First-principles data

Task: estimate the DFT (r2SCAN) result for PuSrO<sub>2</sub>Cl [P2<sub>1</sub>/m, monoclinic].
Answer: effective electron mass in the b direction 1.8 m_e

Task: estimate the DFT (r2SCAN) result for CaAgS<sub>2</sub>O<sub>8</sub> [P-1, triclinic].
Answer: electron effective mass in a direction tilted 5 degrees from the a axis 3.1 m_e and conduction-band effective mass at 6° from the normal to the (001) plane 26 m_e

Task: estimate the r2SCAN+rVV10 result for K2PaCl4F2 [C2/m].
Answer: effective electron mass in the b direction 3.0 m_e

Q: What does r2SCAN+rVV10 give for Ba5Al2Se8 [Cmce]?
A: The effective electron mass in the b direction is 0.63 m_e, the electron effective mass along the c axis is 0.72 m_e and the electron effective mass along a is 4.5 m_e.

Task: estimate the DFT (r2SCAN) result for PdCuKF<sub>6</sub> [P2, monoclinic].
Answer: electron effective mass along a 11 m_e

Task: estimate the DFT (r2SCAN) result for Ag<sub>2</sub>ZrSe<sub>2</sub>O<sub>6</sub>F<sub>2</sub> [Cmce, orthorhombic].
Answer: electron effective mass along a 0.85 m_e, electron effective mass along the c axis 0.96 m_e and effective electron mass in the b direction 1.3 m_e

Task: estimate the r2SCAN+rVV10 result for C14H10Br2Cu2N4 [P21/c].
Answer: conduction-band effective mass at 14° from the normal to the (001) plane 0.96 m_e, electron effective mass in a direction tilted 14 degrees from the a axis 3.9 m_e and effective electron mass in the b direction 12 m_e

Q: What does DFT (r2SCAN) give for IrTlF<sub>6</sub> [R-3m, rhombohedral]?
A: The conduction-band effective mass parallel to the ab plane is 23 m_e and the electron effective mass along the c axis is 5.5 m_e.

Q: What does r2SCAN+rVV10 give for BiBa<sub>4</sub>PO [I4mm, tetragonal]?
A: The conduction-band effective mass parallel to the ab plane is 0.21 m_e and the electron effective mass along the c axis is 1.1 m_e.

Q: What does r2SCAN+rVV10 give for CsHgBr3 [P3121]?
A: The conduction-band effective mass parallel to the ab plane is 0.54 m_e and the electron effective mass along the c axis is 0.45 m_e.

Q: What does r2SCAN+U give for UMn<sub>2</sub>CeO<sub>8</sub> [I-4, tetragonal]?
A: The conduction-band effective mass parallel to the ab plane is 3.4 m_e and the electron effective mass along the c axis is 19 m_e.

Task: estimate the r2SCAN+U+rVV10 result for CrCdCs<sub>2</sub>Cl<sub>6</sub> [I4/mmm, tetragonal].
Answer: conduction-band effective mass parallel to the ab plane 0.83 m_e and electron effective mass along the c axis 0.52 m_e

Q: What does r2SCAN+rVV10 give for IrTl<sub>2</sub>LiCl<sub>6</sub> [P-3m1, trigonal]?
A: The conduction-band effective mass parallel to the ab plane is 0.90 m_e and the electron effective mass along the c axis is 4.1 m_e.

Task: estimate the r2SCAN+rVV10 result for NaLiNpSe3 [P21/m].
Answer: effective electron mass in the b direction 4.6 m_e and electron effective mass along [101] 36 m_e

Q: What does r2SCAN+rVV10 give for RbAmI6 [P-1]?
A: The electron effective mass at 20° from [1−10] is 0.51 m_e, the electron effective mass at 15° from [110] is 9.5 m_e and the conduction-band effective mass at 13° from the normal to the (001) plane is 12 m_e.

Task: estimate the r2SCAN+rVV10 result for TlBiSeS [R3m].
Answer: conduction-band effective mass parallel to the ab plane 0.16 m_e and electron effective mass along the c axis 0.21 m_e

Q: What does DFT (r2SCAN) give for MgCaSi [P2<sub>1</sub>/m, monoclinic]?
A: The effective electron mass in the b direction is 0.096 m_e, the electron effective mass at 6° from [10−1] is 0.87 m_e and the effective mass of conduction electrons along a direction inclined 24° to the reciprocal lattice vector a* is 1.0 m_e.

Q: What does DFT (r2SCAN) give for Mo<sub>4</sub>Cs<sub>2</sub>O<sub>13</sub> [P-1, triclinic]?
A: The electron effective mass in a direction tilted 5 degrees from the a axis is 11 m_e and the effective electron mass at 18° to the c direction is 33 m_e.

Q: What does DFT (r2SCAN) give for CaNpO<sub>8</sub>Se<sub>2</sub> [P-1, triclinic]?
A: The effective electron mass in the b direction is 7.6 m_e.

Q: What does r2SCAN+U give for Mn<sub>2</sub>Ra<sub>3</sub>O<sub>8</sub> [R-3m, rhombohedral]?
A: The conduction-band effective mass parallel to the ab plane is 2.5 m_e and the electron effective mass along the c axis is 6.8 m_e.

Q: What does r2SCAN+U+rVV10 give for RhCo<sub>2</sub>CsCl<sub>8</sub> [R-3, rhombohedral]?
A: The conduction-band effective mass parallel to the ab plane is 13 m_e and the electron effective mass along the c axis is 17 m_e.

Task: estimate the r2SCAN+rVV10 result for Pm<sub>2</sub>CeCs<sub>3</sub>S<sub>6</sub> [C2/m, monoclinic].
Answer: effective electron mass in the b direction 0.53 m_e, electron effective mass along a 0.53 m_e and conduction-band effective mass normal to the (001) plane 0.62 m_e

Q: What does DFT (r2SCAN) give for ReCa<sub>2</sub>NaO<sub>6</sub> [P2<sub>1</sub>/c, monoclinic]?
A: The effective electron mass in the b direction is 1.6 m_e, the electron effective mass in a direction tilted 10 degrees from the a axis is 1.6 m_e and the conduction-band effective mass at 10° from the normal to the (001) plane is 2.8 m_e.

Q: What does DFT (r2SCAN) give for Zr<sub>2</sub>Ba<sub>5</sub>N<sub>6</sub> [C2/c, monoclinic]?
A: The effective electron mass in the b direction is 0.55 m_e, the electron effective mass at 25° from [101] is 0.63 m_e and the electron effective mass at 9° from [10−1] is 0.80 m_e.

Q: What does r2SCAN+rVV10 give for SrFrAs [P4/nmm, tetragonal]?
A: The conduction-band effective mass parallel to the ab plane is 0.20 m_e and the electron effective mass along the c axis is 0.23 m_e.

Task: estimate the r2SCAN+rVV10 result for ZnN<sub>2</sub>F<sub>2</sub> [P-3m1, trigonal].
Answer: conduction-band effective mass parallel to the ab plane 0.59 m_e and electron effective mass along the c axis 2.8 m_e

Q: What does DFT (r2SCAN) give for BiLaCa<sub>2</sub>O<sub>6</sub> [P2<sub>1</sub>/c, monoclinic]?
A: The conduction-band effective mass at 7° from the normal to the (001) plane is 0.80 m_e, the effective electron mass in the b direction is 0.83 m_e and the electron effective mass in a direction tilted 7 degrees from the a axis is 1.1 m_e.

Q: What does r2SCAN+rVV10 give for ULa<sub>2</sub>Cs<sub>2</sub>S<sub>6</sub> [C2/m, monoclinic]?
A: The electron effective mass along a is 4.1 m_e and the effective electron mass in the b direction is 5.6 m_e.

Q: What does r2SCAN+rVV10 give for Sr2USe4 [Pbam]?
A: The electron effective mass along the c axis is 2.4 m_e, the electron effective mass along a is 4.7 m_e and the effective electron mass in the b direction is 25 m_e.

Task: estimate the r2SCAN+rVV10 result for TmDyNa<sub>2</sub>Se<sub>4</sub> [P2/m, monoclinic].
Answer: effective electron mass in the b direction 0.45 m_e, electron effective mass in a direction tilted 3 degrees from the a axis 0.46 m_e and conduction-band effective mass at 3° from the normal to the (001) plane 0.69 m_e

Task: estimate the r2SCAN+rVV10 result for CuCsS<sub>4</sub> [P2<sub>1</sub>2<sub>1</sub>2<sub>1</sub>, orthorhombic].
Answer: electron effective mass along a 0.73 m_e and effective electron mass in the b direction 23 m_e

Task: estimate the r2SCAN+U result for MgFe<sub>2</sub>O<sub>9</sub>P<sub>2</sub> [Pnma, orthorhombic].
Answer: effective electron mass in the b direction 1.3 m_e